compound  space group  theory  remark  SiGe–SiC mixing energy (C2/m endmembers as reference) [meV per atom]
Si4GeC3  Cm  LDA  doubtful: it includes the strain energy of another functional's geometry  105.0
Si$_4$Ge$_3$C  Cm, no. 8  vdW-DF3-opt2  doubtful: it includes the strain energy of another functional's geometry  144.8